monoclinic ZrO2 in P21/c, Nb on Zr's site next to Si on Zr's site / HSE06 hybrid DFT (remark: some electrons of Nb_Zr–Si_Zr(-2) may be the host's own) / net spin moment (charge -2) 1 μB
monoclinic Al1 Ca3 N3 in P2_1/c, (010) surface plane, outermost layer 2 Ca, subsurface Ca, from the bulk band edges / HSE06 hybrid DFT / ionization potential 3.5 eV
monoclinic Al8 Fe3 in C2/c, (10-1) surface plane, outermost layer 2 Al, subsurface Al / r2SCAN meta-GGA / tensile surface stress averaged over directions -0.3 N/m
tetragonal B2 Cr1 Nb2 in P4/mbm, (100) surface plane, outermost layer a half-occupied layer of Cr, subsurface B / r2SCAN meta-GGA / surface energy 3.3 J/m²
tetragonal Sc2TeO6 (scandium tellurate) in P4_2/mnm, Te on the Sc site / r2SCAN with HSE06 band edges (remark: further charges may be stable) / emission width at 300 K (electron capture at charge +3) 0.63 eV
Sm2ErYP4 in P2/m, neutral P vacancy, site 2n at 0.26 0.5 0.25, P-rich / r2SCAN meta-GGA / formation energy 3.4 eV
orthorhombic S4 Sc2 Sr1 in Pnma / r2SCAN with HSE06 band edges / p type limit above valence band -0.26 eV / n type limit below conduction band -0.46 eV
spinel ZnSc2S4, F at the S position, defect formation energy minimized over growth conditions / r2SCAN with HSE06 band edges / formation energy with Fermi level in mid gap -0.21 eV
tetragonal La1 P2 Ru2 in I4/mmm, (101) surface plane, outermost layer P, subsurface Ru / r2SCAN meta-GGA / surface energy 1.6 J/m²
Aurivillius-phase strontium bismuth tantalate in Cmc2_1, H interstitial defect / HSE06 hybrid DFT / transition level above valence band (+1/0) 3.77 eV / transition level below conduction band (+1/0) 0.00 eV
orthorhombic Rh3 Sn5 Tb2 in Cmc2_1, (001) surface plane, outermost layer Sn (out of RhSn), subsurface TbRh / r2SCAN meta-GGA / work function 3.8 eV
monoclinic H26 Mg7 Sr6 in C2/m, (010) surface plane, outermost layer a half-occupied layer of Mg2H16, subsurface Sr6Mg5H10, from the bulk band edges / r2SCAN meta-GGA / ionization potential 5.6 eV
orthorhombic Ag1 Nb1 Rb2 S4 in Fddd, F at the S position / r2SCAN+rVV10 with HSE06 band edges / emission width at 300 K (hole capture at charge 0) 0.44 eV
Y4Al2O9 in P21/c, interstitial O / r2SCAN with HSE06 band edges (remark: further charges may be stable) / transition level above valence band (+2/+1) 0.43 eV / transition level below conduction band (+2/+1) 5.60 eV / transition level above valence band (+1/0) 1.10 eV / transition level below conduction band (+1/0) 4.93 eV / transition level above valence band (0/-2) 2.30 eV / transition level below conduction band (0/-2) 3.74 eV
ZrPtGe in Pnma, (210) surface, ending in Ge over Zr / r2SCAN meta-GGA / tensile surface stress averaged over directions 2.2 N/m
tetragonal O4 Sn1 Ti1 in I4_1md, O-site vacancy, Wyckoff position 8b at (0, 0.2, 0.24) / r2SCAN with HSE06 band edges (remark: further charges may be stable) / zero phonon line (hole capture at charge 0) 2.41 eV / relaxation energy (hole capture at charge 0) 1.23 eV / mean phonon energy (hole capture at charge 0) 56 meV / lower bound on the Huang Rhys factor (hole capture at charge 0) 22.1 / classical barrier to nonradiative capture (hole capture at charge 0) 0.28 eV / emission peak if radiative (hole capture at charge 0) 1.18 eV
monoclinic Cl1 Pb1 S2 Sb1 in P2_1/m / HSE06 hybrid DFT / calculated layer band gap 1.97 eV
tetragonal S4 Sn1 Sr3 in I4/mmm, (101) surface plane, outermost layer a half-occupied layer of SnS, subsurface SrS, from the bulk band edges / HSE06 hybrid DFT / ionization potential 4.4 eV
BiSnBS4 in P21, (10-1) surface, ending in SnS over 2 S / r2SCAN+rVV10 / tensile surface stress averaged over directions -0.1 N/m
Cd0.743Mg0.257Te in F-43m, random alloy / r2SCAN+rVV10 / mixing energy 1.7 meV/atom / interaction parameter 0.018 eV per shared site / density 5.26 g/cm³ / volume above Vegard's law -0.1 %
monoclinic InGaZnO4 (IGZO) in P2/m, Li at the Zn position complexed with a Ga-site vacancy, compositionally ordered alloy / HSE06 hybrid DFT (remark: the host may rearrange around Li_Zn–v_Ga(-1); Li_Zn–v_Ga can rearrange into a lower defect) / metastable transition level above valence band (-1/-2) 2.27 eV / metastable transition level below conduction band (-1/-2) 0.71 eV
tetragonal K4Ru2OCl10 (potassium μ-oxo-bis(pentachlororuthenate(IV))) in I4/mmm / r2SCAN+rVV10 with HSE06 band edges (remark: only lower bounds) / p type limit above valence band 0.70 eV / n type limit below conduction band -0.68 eV
rhombohedral Rb1 S2 Yb1 in R-3m, (0001) surface plane, outermost layer a half-occupied layer of Rb, subsurface S / r2SCAN+rVV10 / outer atoms move out from slab middle (Rb) -0.29 Å
CaF2 in Fm-3m, O on F's site next to O on F's site / HSE06 hybrid DFT (remark: shallow levels aren't counted) / highest stable charge 2 e / lowest stable charge -2 e